Calculated properties

interstitial B at the Σ9 (221)[1-10] symmetric tilt grain boundary in fluorite CoSi2, 0.79 solute atoms per nm²
functional: PBEsol
remark: not checked against measurements
segregation energy from the same sort of site in bulk CoSi2 (negative if bound) (most stable site): -1.31 eV